Simulation summary

formula, case, method, remark, top zone-centre optical mode [cm^-1]
ordered GaTe₀.₅Se₀.₅, ultrathin sheet, PET-OMat-S+D3(BJ) (machine-learned potential), without LO-TO splitting, 288